First-principles data

Task: estimate the DFT-r2SCAN result for N on P's site in zinc-blende InP (space group F-43m) (charge 0, Td symmetry).
Answer: mean N–In distance over 4 neighbors of the defect N atom in a 64-site cell with one k-point 2.260 Å and total magnetic moment (spin contribution) 0 μ_B